DFT results

When hexagonal CW [P-6m2] is calculated with DFT (PBEsol), the density of states within about 0.4 eV of the Fermi level is 0.162 states/eV per atom.
When a Cd atom occupying a Mg lattice site (next to 4 Mg and 12 Zn) in Mg3TiZn8 [P3m1] (1 out of 9) is calculated with DFT (PBEsol), the density of states within about 0.4 eV of the Fermi level is 0.523 states/eV per atom.
We ran r2SCAN+SOC on NbS [P-3m1] and found that its density of states within about 0.4 eV of the Fermi level is 0.606 states/eV per atom.
When an Ag atom occupying a Cu lattice site in CaCu2Si [P63/mmc] (1 out of 16) is calculated with r2SCAN+D3(BJ) (remark: doubtful), the density of states within about 0.4 eV of the Fermi level is 0.312 states/eV per atom.
When a neutral Ni vacancy defect in AlHfNiPd [P63mc] (32 atoms per supercell) is calculated with DFT (PBEsol), the density of states within about 0.4 eV of the Fermi level is 0.565 states/eV per atom.
We ran HISS on a neutral Pt vacancy defect in GaMo6Pt [Pm-3] (32 atoms per supercell) and found that its density of states within about 0.4 eV of the Fermi level is 0.530 states/eV per atom.
We ran HSE06 hybrid DFT on GdRu4Sn6 [I-42m] and found that its density of states within about 0.4 eV of the Fermi level is 0.438 states/eV per atom, its spin polarisation near the Fermi level is -2.52 % and its largest spin moment on one atom is 7.138 μB.
When a K atom occupying a Sr lattice site (next to 4 Rh and 4 Si) in ordered SrRhGe0.5Si0.5 [P4mm] (1 out of 8) is calculated with HSE06 hybrid DFT, the density of states within about 0.4 eV of the Fermi level is 0.432 states/eV per atom.
We ran DFT (PBEsol) on CaSe8Y6 [Fm-3m] and found that its density of states within about 0.4 eV of the Fermi level is 0.271 states/eV per atom, its shear modulus (Hill average) is 43.09 GPa, its Young's modulus (Hill average) is 108.1 GPa, its elastic constant C11 is 182.6 GPa, its elastic constant C12 is 18.72 GPa and its elastic constant C44 is 27.18 GPa.
When AuLaSi3Y [Fmmm] is calculated with r2SCAN meta-GGA, the density of states within about 0.4 eV of the Fermi level is 0.328 states/eV per atom.
We ran r2SCAN meta-GGA on a neutral Nb-on-Pd antisite (site 4 of 4) in MnNb2Pd9 [P4/mmm] (24 atoms per supercell) and found that its density of states within about 0.4 eV of the Fermi level is 0.519 states/eV per atom, its spin polarisation near the Fermi level is 8.53 %, its net spin moment of the cell is 9.214 μB and its largest spin moment on one atom is 4.309 μB.
When a Cd atom occupying a Mg lattice site (site 2 of 5) in InMg14Sn [P4/mmm] (1 out of 28) is calculated with r2SCAN meta-GGA, the density of states within about 0.4 eV of the Fermi level is 0.373 states/eV per atom.
We ran TASK on a neutral interstitial H atom in CuPdTe4 [P2/m] (24 atoms per supercell) and found that its density of states within about 0.4 eV of the Fermi level is 0.464 states/eV per atom.
When Mo7W5 [P2/m] is calculated with DFT (PBEsol), the density of states within about 0.4 eV of the Fermi level is 0.579 states/eV per atom.
When a neutral S interstitial in PtTiNb2S8 [P3m1] (36-atom cell) is calculated with r2SCAN+D3(BJ), the density of states within about 0.4 eV of the Fermi level is 0.360 states/eV per atom.
We ran optB86b-vdW on a Nb atom occupying a Ta lattice site (next to 2 Ir and 6 W) in IrTa4W3 [Pmmm] (1 out of 16) and found that its density of states within about 0.4 eV of the Fermi level is 0.533 states/eV per atom.
When a neutral Sn-on-Ni antisite in NiSn2 [Fm-3m] (24 atoms per supercell) is calculated with r2SCAN+SOC (remark: doubtful), the density of states within about 0.4 eV of the Fermi level is 0.443 states/eV per atom.
When a neutral Sn-on-Mg antisite (14-fold site) in BaMg6Sn2 [P4/mmm] (36 atoms per supercell) is calculated with r2SCAN+SOC, the density of states within about 0.4 eV of the Fermi level is 0.317 states/eV per atom.
We ran DFT (PBEsol) on a neutral C-on-B antisite in LaB2C [R-3m] (48-atom cell) and found that its density of states within about 0.4 eV of the Fermi level is 0.296 states/eV per atom.
When a Cr atom occupying a Mn lattice site in MnTiW2 [F-43m] (1 out of 8) is calculated with BEEF-vdW, the density of states within about 0.4 eV of the Fermi level is 0.714 states/eV per atom.
We ran DFT-LDA on Ge2La5Sb [Fmmm] and found that its density of states within about 0.4 eV of the Fermi level is 1.144 states/eV per atom.
When CaLa2ORhS5 [P1] is calculated with DFT (PBEsol), the density of states within about 0.4 eV of the Fermi level is 0.227 states/eV per atom and the highest zone-centre vibration of the computed cell is 452.0 cm⁻¹.
When C4NbZr4 [I4/m] is calculated with DFT (PBEsol), the density of states within about 0.4 eV of the Fermi level is 0.412 states/eV per atom.
We ran rev-vdW-DF2 on InLa4Te3 [I4/mmm] and found that its density of states within about 0.4 eV of the Fermi level is 0.441 states/eV per atom.